DFT results

crystal, space group, system, functional, remark, result
Cr1 Hf1 N1, "P4/nmm, No. 129", "Fe substitutional on Cr (Fe_{Cr}), on 1 of 8 sublattice sites", DFT (LDA), -, mean density of states in a window of roughly ±0.4 eV centred on E_F 0.584 states/eV per atom; total spin magnetic moment of the cell 0.051 μB; largest local spin magnetic moment μ_spin 0.023 μB
Au1 Mg1 Pd1 Zn5, "C2/m, No. 12", -, r²SCAN+SOC, -, mean density of states in a window of roughly ±0.4 eV centred on E_F 0.292 states/eV per atom
V2MoSi, P42/mmc, -, DFT-PBEsol, "doubtful: the average over energy may be far from the value at the Fermi level itself, and can even change the other way", mean density of states in a window of roughly ±0.4 eV centred on E_F 0.795 states/eV per atom
Mo1 Se3 Ta1 Te1, "Pmm2, No. 25", "neutral Mo on the Ta site (Mo_{Ta}) (next to 6 Se), 24 atoms/cell", OFR2, doubtful: the cell's symmetry or starting geometry may have kept it from a lower structure, mean density of states in a window of roughly ±0.4 eV centred on E_F 0.549 states/eV per atom
Ba2 O6 Sc1 Sn1, "Fm-3m, No. 225", "Bi substitutional on Sn (Bi_{Sn}), on 1 of 4 sublattice sites", DFT (r2SCAN), -, mean density of states in a window of roughly ±0.4 eV centred on E_F 0.651 states/eV per atom
Au1 Pt4 Zn10, "C2/m, No. 12", -, DFT-PBEsol, -, mean density of states in a window of roughly ±0.4 eV centred on E_F 0.316 states/eV per atom
B2 PdAl, Pm-3m, "Ga substituting for Pd, 25% Ga", r²SCAN+SOC, -, mean density of states in a window of roughly ±0.4 eV centred on E_F 0.258 states/eV per atom
Co1 In2 Zr6, "P-62m, No. 189", -, r²SCAN+rVV10, -, mean density of states in a window of roughly ±0.4 eV centred on E_F 1.062 states/eV per atom
Ge3 Pt2 W1, "Pmc21, No. 26", "neutral missing Ge atom (v_{Ge}) (next to 2 Ge, 5 Pt and 1 W), 24 atoms/cell", HSE12, -, mean density of states in a window of roughly ±0.4 eV centred on E_F 0.226 states/eV per atom
Cu2 O3 Sr1, "Cmmm, No. 65", "Ti substitutional on Sr (Ti_{Sr}), on 1 of 6 sublattice sites", r²SCAN+rVV10, "doubtful: the cells may be in different spin or electronic states, so their differences needn't come from the stated change", mean density of states in a window of roughly ±0.4 eV centred on E_F 0.180 states/eV per atom; total spin magnetic moment of the cell 3.999 μB
Co1 Pd5, "R32, No. 155", "Ir substitutional on Co (Ir_{Co}), on 1 of 4 sublattice sites", DFT (LDA), -, mean density of states in a window of roughly ±0.4 eV centred on E_F 1.563 states/eV per atom; spin polarization near the Fermi level -30.96 %; total spin magnetic moment of the cell 12.62 μB; largest local spin magnetic moment μ_spin 2.094 μB
Ge1 V6 W1, "Amm2, No. 38", "neutral missing vanadium atom (Va_{V}) (site 1 of 4), 32 atoms/cell", HISS, -, mean density of states in a window of roughly ±0.4 eV centred on E_F 0.545 states/eV per atom
Pd2GeSi, P4mm, "Pt substituting for Pd (10-fold site), 1 in 16", r²SCAN+D3(BJ), -, mean density of states in a window of roughly ±0.4 eV centred on E_F 0.248 states/eV per atom
HfGa7, Fm-3m, "Pb substituting for Ga (next to 12 Ga), 1 in 28", HSE12s, -, mean density of states in a window of roughly ±0.4 eV centred on E_F 0.400 states/eV per atom
AgPdPb8, C222, -, LAK, -, mean density of states in a window of roughly ±0.4 eV centred on E_F 0.449 states/eV per atom
ScTe (scandium monotelluride), "P63/mmc, No. 194", "Sn substitutional on Sc (Sn_{Sc}), Sn doping level: 25%", DFT (r2SCAN), -, mean density of states in a window of roughly ±0.4 eV centred on E_F 0.612 states/eV per atom
Cr1 In1 Pt6, "P4/mmm, No. 123", "Mn substitutional on Cr (Mn_{Cr}), on 1 of 4 sublattice sites", HSEsol, -, mean density of states in a window of roughly ±0.4 eV centred on E_F 0.545 states/eV per atom; spin polarization near the Fermi level 14.82 %; total spin magnetic moment of the cell 17.46 μB; largest local spin magnetic moment μ_spin 4.353 μB
Hg1 Pd5 Se1, "P4/mmm, No. 123", "neutral missing Pd atom (v_{Pd}) (12-fold site), 28 atoms/cell", HSEsol, -, mean density of states in a window of roughly ±0.4 eV centred on E_F 0.265 states/eV per atom
La3 N3 Pd2 Si2, "I4/mmm, No. 139", "Ga substitutional on Si (Ga_{Si}), on 1 of 10 sublattice sites", hybrid DFT (HSE06), -, mean density of states in a window of roughly ±0.4 eV centred on E_F 0.265 states/eV per atom
Fe1 Mn1 P2 Zr1, "I-4m2, No. 119", "Hf substitutional on Zr (Hf_{Zr}), on 1 of 5 sublattice sites", TM, -, mean density of states in a window of roughly ±0.4 eV centred on E_F 0.588 states/eV per atom
Mg2Si, Pnma, "As substituting for Si, 1 in 16", DFT (r2SCAN), -, mean density of states in a window of roughly ±0.4 eV centred on E_F 0.147 states/eV per atom
Co1 Si1 Ti1, "P4/nmm, No. 129", "neutral Si on the Co site (Si_{Co}), 24 atoms/cell", DFT (LDA), -, mean density of states in a window of roughly ±0.4 eV centred on E_F 0.650 states/eV per atom
Ag8 As1 P1 Sb1, "C2, No. 5", -, r²SCAN+SOC, -, mean density of states in a window of roughly ±0.4 eV centred on E_F 0.219 states/eV per atom
Ge3 Ti4 V1, "C2/c, No. 15", "Mn substitutional on vanadium (Mn_{V}), on 1 of 4 sublattice sites", r²SCAN+rVV10, -, mean density of states in a window of roughly ±0.4 eV centred on E_F 0.749 states/eV per atom